Simulation summary

amorphous oxide with a metal composition of In:Ga:Zn = 1:1:2, metal with a share of the trapped electrons at interstitial H (charge -1; with two electrons trapped on metals) by DFT (r2SCAN) (remark: such values missed their lab check, which had only other elements; a learned potential made the glass; most sites may ionize in a larger cell; some sites aren't minima in HSE06; most sites include a lasting rearrangement of the glass; most sites are probably less stable than at charge +1) => mean abs(C_Q) of ¹¹⁵In over 29 sites where the atom is In 279 MHz, magnitude of the ¹¹⁵In NQCC C_Q, lowest of 29 In-occupied sites 78 MHz, largest ¹¹⁵In NMR quadrupolar coupling magnitude C_Q among 29 sites where the atom in question is indium 424 MHz, 1σ dispersion in the magnitude of C_Q (e²qQ/h) for ¹¹⁵In over 29 indium sites 99 MHz, mean absolute nuclear quadrupole coupling constant C_Q of indium-115 across the 9 sites with 3 bonded oxygen neighbours 311 MHz, mean absolute nuclear quadrupole coupling constant C_Q of indium-115 across the 14 sites with 4 bonded oxygen neighbours 286 MHz
amorphous InGaO_x (In/Ga = 2/1), metal with a share of the trapped electrons at interstitial H (charge -1; with two electrons trapped on metals) by HSE06 on r2SCAN geometries (remark: such values missed their lab check, which had only other elements; a learned potential made the glass; some sites may ionize in a larger cell; some sites aren't minima in HSE06; some sites include a lasting rearrangement of the glass; most sites are probably less stable than at charge +1) => mean absolute nuclear quadrupole coupling constant C_Q of indium-115 across the 12 sites with 5 bonded oxygen neighbours 249 MHz